Simulation summary

Calculations on the gas-phase reaction SiH3(iPr-amd) → SiH3 + iPr-amd (iPr-amd: N,N'-diisopropylacetamidinato) with r²SCAN-D4//PBE0-D3(BJ) (remark: not checked against measurements) yield a BDE at 298 K of 346.5 kJ mol⁻¹.
Calculations on the gas-phase reaction W(CO)5(SMe2) → W(CO)5 + Me2S with PBE0-D3(BJ) (remark: this method missed its lab check) yield a BDE at 298 K of 159.6 kJ mol⁻¹ and a ΔS_rxn at 298 K and 1 bar of 165 J/(mol K).
With CCSD(T)//PBE0-D3(BJ), we obtain for the gas-phase reaction Pt(C5Me5)Me3 → PtMe3 + C5Me5 (remark: not checked against measurements) a BDE at 298 K of 334.6 kJ mol⁻¹.
Calculations on the gas-phase reaction ZnH(NMe2) → Zn(NMe2) + H with PBE0-D3(BJ) yield a BDE at 298 K of 325.5 kJ mol⁻¹ and a ΔS_rxn at 298 K and 1 bar of 118 J/(mol K).
With ωB97M-V//PBE0-D3(BJ), we obtain for the gas-phase reaction GaH2(OSiMe3) → GaH2 + OSiMe3 (remark: not checked against measurements) a BDE at 298 K of 459.5 kJ mol⁻¹, a ΔG (298 K, 1 bar) of 411 kJ mol⁻¹, a ΔG (500 K, 1 bar) of 377 kJ mol⁻¹ and a ΔG (700 K, 1 bar) of 343 kJ mol⁻¹.
With r²SCAN-D4//PBE0-D3(BJ), we obtain for the gas-phase reaction MoEt4 → MoEt3 + Et a BDE at 298 K of 233.8 kJ mol⁻¹.
Calculations on the gas-phase reaction TiCl2(NMe2)2 → TiCl(NMe2)2 + Cl with r²SCAN-D4//PBE0-D3(BJ) yield a BDE at 298 K of 461.6 kJ mol⁻¹.
With ωB97M-V//PBE0-D3(BJ), we obtain for the gas-phase reaction Ta(NtBu)(NEtMe)3 → Ta(NtBu)(NEtMe)2 + NEtMe (remark: not checked against measurements) a BDE at 298 K of 380.4 kJ mol⁻¹, a ΔG (298 K, 1 bar) of 317 kJ mol⁻¹, a ΔG (500 K, 1 bar) of 272 kJ mol⁻¹ and a ΔG (700 K, 1 bar) of 228 kJ mol⁻¹.
With CCSD(T)//PBE0-D3(BJ), we obtain for the gas-phase reaction Ir(C5Me5)(chd) → Ir(C5Me5) + chd (chd: 1,3-cyclohexadiene) (remark: not checked against measurements) a BDE at 298 K of 461.2 kJ mol⁻¹.
With r²SCAN-D4//PBE0-D3(BJ), we obtain for the gas-phase reaction SiCpH3 → SiCpH2 + H a BDE at 298 K of 362.3 kJ mol⁻¹.
With PBE0-D3(BJ), we obtain for the gas-phase reaction SiCl3(OSiMe3) → SiCl3 + OSiMe3 (remark: not checked against measurements) a BDE at 298 K of 543.9 kJ mol⁻¹ and a ΔS_rxn at 298 K and 1 bar of 185 J/(mol K).
Calculations on the gas-phase reaction ScCl3(NH2Me) → ScCl3 + MeNH2 with PBE0-D3(BJ) (remark: not checked against measurements) yield a BDE at 298 K of 165.5 kJ mol⁻¹ and a ΔS_rxn at 298 K and 1 bar of 149 J/(mol K).